DFT (r2SCAN) run on Ca2Ni3RuSi4 (P-4m2) finished: shear modulus = 67.4 GPa, Young's modulus = 172 GPa, Poisson ratio = 0.27, density = 5.10 g/cm³, hydrostatic bulk modulus = 126 GPa, universal anisotropy index = 0.23
r2SCAN+rVV10 run on MnNbS5 (P21/m) finished: nearest neighbours (S–S) = 2.05 Å, nearest neighbours (Mn–S) = 2.34 Å, nearest neighbours (Nb–S) = 2.50 Å
r2SCAN+rVV10 run on Ag2PbSnCl6 (R3) finished: calculated band gap = 3.3 eV
r2SCAN+rVV10 run on Rb2GaSb2 (Pnma) finished: calculated least direct gap = 1.14 eV, calculated band gap with spin-orbit coupling = 1.13 eV
DFT (r2SCAN) run on Ca8Mg2Pt (C2/m) finished: calculated band gap with spin-orbit coupling = 0.00 eV
DFT (r2SCAN) run on BaMgAu4Sn2 (R-3m) finished: permittivity at 633 nm (ε1) = -7.4, permittivity at 633 nm (ε2) = 17
DFT (r2SCAN) run on Y5Ag2Sb (I4/mcm) finished: wavelength (dip in reflectance) = 400 nm, reflectance (dip in reflectance) = 31 %
r2SCAN+rVV10 run on C8H10O5 (P21) finished: distance to the next valence band = 0.00 eV
r2SCAN+rVV10 run on BaPt(CN)4·4H2O (C2/c) finished: electron effective mass = 0.43 m_e
DFT (r2SCAN) run on Sc2HfC2 (R-3m) (remark: elastically unstable) finished: elastic constant (C11) = 288 GPa, elastic constant (C12) = 69.5 GPa, elastic constant (C13) = 20.4 GPa, elastic constant (C33) = 178 GPa, elastic constant (C44) = -7.7 GPa, elastic constant (C14) = -3.3 GPa
DFT (r2SCAN) run on ZrCoP (P63/mmc) finished: wavelength (dip in reflectance) = 400 nm, reflectance (dip in reflectance) = 34 %
r2SCAN+rVV10 run on C12H21NO3S (P21) finished: quadrupole coupling size (S) = 34.8 MHz, highest NQR line (S) = 17.9 MHz